Computed values

Q: What does r2SCAN with a full core hole give for an O atom (neighbours Ga at 1.85 Å (which has 4 O), Zn at 1.91 Å (3 O), Zn at 2.06 Å (4 O), Zn at 2.08 Å (3 O); 3.04 Å from the defect) at an O vacancy (charge 0; the missing O was bonded to 1 Ga and 3 Zn; nearest metals Ga at 1.6 Å, Zn at 1.7 Å, Zn at 2.5 Å, Zn at 2.6 Å and Zn at 3.7 Å) in amorphous InGaZnO4 with a low mass density of 5.24 g cm⁻³ (remark: such values missed their lab check; a learned potential made the glass)?
A: The O K-edge absorption onset shift relative to the same atom without the defect is -0.07 eV and the O K-edge XAS centroid shift vs. the same atom in the defect-free structure is 0.12 eV.